formula, space group, system, theory, remark, "change in the relaxed work of separation per Mo atom (its segregation energy from the crystal to the new surface, negative if it embrittles) [eV]", relative change in the relaxed work of separation (from the pure crystal's) [%]
Rh, Fm3̄m, "cleavage along a (111) plane doped with Mo at Rh sites, 4.0 Mo per nm² or 1 per 4 primitive cells of the plane, neutral cell, cut between atomic planes 2.19 Å apart", PBEsol on rescaled r²SCAN geometries, the same calculation in r2SCAN missed its lab check; may be of another magnetic state, 0.41, 5.4